Calculated properties

Crystal  Functional  Remark  log₁₀ of the upper-bound high-pressure-limit rate coefficient in s⁻¹ at 200 °C  log₁₀ of the upper-bound high-pressure-limit rate coefficient in s⁻¹ at 300 °C  log₁₀ of the upper-bound high-pressure-limit rate coefficient in s⁻¹ at 400 °C
gas-phase reaction Sb(OH)2 → Sb(OH) + OH  a collision-limit estimate on PBE0-D3(BJ)  not checked against measurements  -19.2  -12.9  -8.5
gas-phase reaction As(NEt2)3 → As(NEt2)2 + NEt2  a collision-limit estimate on ωB97M(2)//PBE0-D3(BJ)  not checked against measurements  -5.0  -0.5  2.7
the gas-phase reaction Sc(OEt)3 → Sc(OEt)2 + OEt  a collision-limit estimate on ωB97M-V//PBE0-D3(BJ)  not checked against measurements  -33.1  -24.0  -17.7
gas-phase reaction Lu(OH)3 → Lu(OH)2 + OH  a collision-limit estimate on ωB97M-V//PBE0-D3(BJ)  not checked against measurements  -38.2  -28.5  -21.7